Formula, Space group, System, Functional, Average nearest-neighbor outward relaxation at the defect site [Å], Largest displacement magnitude among host-lattice atoms [Å]
Si2CGe, P3m1, "neutral V_Ge defect, simulation box of 36 atoms", r²SCAN, -0.388, 0.516
SnGeSe2, Pmc2_1, "neutral V_Ge defect, simulation box of 32 atoms", rVV10, 0.009, 0.359